DFT results

barium aluminum silicide Ba₃Al₃Si₂ in P6₃/mmc, hexagonal by r²SCAN -> formation energy from the elements -0.40 eV per atom
bismuth iridium oxide BiIrO₄ in P2₁/c, monoclinic by r²SCAN -> formation energy from the elements -1.01 eV per atom
potassium hexafluororuthenate(V) (KRuF₆) in R3̄m, rhombohedral by r²SCAN -> formation energy from the elements -2.38 eV per atom
rock-salt lead polonide by r²SCAN -> formation energy from the elements -0.36 eV per atom
AgAlTe2 in I-42d by r²SCANh -> formation energy from the elements -0.49 eV per atom
zirconium tantalum carbide Zr₄TaC₄ in I4/m, tetragonal by GGA-PBEsol -> formation energy from the elements -0.81 eV per atom
chalcopyrite zinc tin arsenide by r²SCAN+rVV10 -> formation energy from the elements -0.25 eV per atom; vs lab value: formation enthalpy = -58.6 kJ/mol
Ba2GeO4 in I4/mmm by r²SCAN0 -> formation energy from the elements -2.58 eV per atom
lithium metagermanate (Li₂GeO₃) in Cmc2₁, orthorhombic by r²SCAN -> formation energy from the elements -2.13 eV per atom
pyrite-type palladium pernitride by r²SCAN -> formation energy from the elements 0.42 eV per atom
Zn₂SnGeN₄ in Pmn2₁, orthorhombic by r²SCAN -> formation energy from the elements -0.20 eV per atom
Nd-Y compound Nd₂Y in R3̄m, rhombohedral by r²SCAN -> formation energy from the elements 0.02 eV per atom
copper titanium telluride Cu₄TiTe₄ in P4̄3m, cubic by r²SCAN+rVV10 -> formation energy from the elements -0.32 eV per atom
dysprosium vanadate (DyVO₄) in I4₁/amd, tetragonal by r²SCAN+rVV10 -> formation energy from the elements -3.36 eV per atom
tin vanadium oxide SnV₄O₁₂ in P1̄, triclinic by r²SCAN -> formation energy from the elements -2.33 eV per atom
Zr-Zn-In compound Zr₂ZnIn₃ in Cmmm, orthorhombic by r²SCAN+rVV10 -> formation energy from the elements -0.41 eV per atom